ordered Mg0.25Cd0.25Zn0.5O [Cmmm], F at the O position (F_O) (next to 2 Cd, 2 Mg and 2 Zn), 1 in 16 | r2SCAN+D4 | ΔE_sub: 0.18 eV
delafossite AlCuO2 [R-3m], Rh at the Al position (Rh_Al), 1 in 7 | OFR2 (remark: doubtful: it includes the strain energy of another functional's geometry) | ΔE_sub: 5.47 eV